First-principles data

[DFT (r2SCAN)] amorphous Ga-Zn oxide (Ga:Zn = 1:1), Ga atom (neighbours O at 1.83, 1.87, 1.89 and 1.91 Å; nearest metal Ga at 3.08 Å; 4.4 Å from the defect) at an O vacancy holding one H (charge 0; as H on metal; the missing O was bonded to 1 Ga and 3 Zn; nearest metals Zn at 1.7 Å, Zn at 2.0 Å, Ga at 2.2 Å, Zn at 2.7 Å and Ga at 3.3 Å) (remark: a learned potential made the glass; this form is never the stable one in HSE06): spin-up minus spin-down s-electron count in the atomic PAW sphere = 0.002 electrons, p-projected spin density integrated over the atomic PAW sphere = 0.001 electrons, spin-up minus spin-down d occupation in the atom's PAW sphere = 0.000 electrons
[LAK on r2SCAN geometries] low-density amorphous structure of InGaZnO4 at 5.24 grams per cubic centimetre, O atom (neighbours Ga at 1.87 Å (which has 4 O), Zn at 1.88 Å (4 O), In at 2.07 Å (3 O); 3.45 Å from the defect) at an O vacancy holding one H (charge 0; as H on metal; the missing O was bonded to 2 Ga and 2 Zn; nearest metals Ga at 1.7 Å, Zn at 2.5 Å, Ga at 2.9 Å, In at 3.3 Å and Zn at 3.5 Å) (remark: a learned potential made the glass; this form is never the stable one in HSE06): spin-up minus spin-down s-electron count in the atomic PAW sphere = 0.006 electrons, p-projected spin density integrated over the atomic PAW sphere = 0.051 electrons